Calculated properties

Ga2Al3InN6 [Cm] | DFT (PBEsol) | formation energy -0.90 eV/atom
Al2Ti [Fm-3m] | DFT (PBE) | formation energy 0.24 eV/atom
beta-gallium selenide [P63/mmc], ultrathin sheet, number of layers: 1 | PBE+D3(BJ) | formation energy -0.50 eV/atom
HgSnSeTe [R3m], ultrathin sheet, number of layers: 1 | PBEsol+D3 (remark: doubtful: it includes the strain energy of another functional's geometry) | formation energy 0.03 eV/atom
SiSn [Imm2] | r2SCAN meta-GGA | formation energy 0.16 eV/atom
IrRu3O8 [P2/m] | DFT-LDA | formation energy -1.34 eV/atom
Pt2Sn2S3Se5 [Pm] | rev-vdW-DF2 (remark: doubtful: it includes the strain energy of another functional's geometry) | formation energy -0.41 eV/atom
Cd2PbSeTe2 [Cm] | DFT (PBEsol) | formation energy -0.37 eV/atom
ordered PtGe0.375Si0.625 [Cm] | r2SCAN meta-GGA | formation energy -0.60 eV/atom
NiTi3Si4 [Pm] | DFT-LDA (remark: doubtful: it includes the strain energy of another functional's geometry) | formation energy -0.62 eV/atom
1T-VTe2 [P-3m1] | r²SCAN+D3(BJ) | formation energy -0.42 eV/atom
GaCsS2-mC16 [C2/c] | PBE+D3(BJ) (remark: doubtful: it includes the strain energy of another functional's geometry) | formation energy -1.14 eV/atom
Ni2PdPtSi2Ge2 [Pm] | DFT (PBEsol) | formation energy -0.52 eV/atom
ScYCaTe2Se2 [P2/m] | PET-OMat-S+D3(BJ) (machine-learned potential) | formation energy -1.64 eV/atom
Ag6LiKSe4 [Cm] | PBE+D3 (remark: doubtful: it includes the strain energy of another functional's geometry) | formation energy -0.32 eV/atom
ZrPtS2Se2 [Pm], sheet, 1 layer | r²SCAN+rVV10 (remark: doubtful: it includes the strain energy of another functional's geometry) | formation energy -0.94 eV/atom